First-principles data

hydroxylated (101) surface of α-cristobalite SiO2, 4.9 OH nm⁻², all single silanols, reaction O-SbCl2* + Sb(SiMe3)3 → O-SbCl(Sb(SiMe3)2)* + SiMe3Cl (ligand swap with a co-reactant; following O-H* + SbCl3 → O-SbCl2* + HCl; the grafted Sb is bonded to one O of the surface), surface supercell of 1.63 nm² | r2SCAN+rVV10 | formed Sb-Sb bond length in the final state (FS): 2.84 Å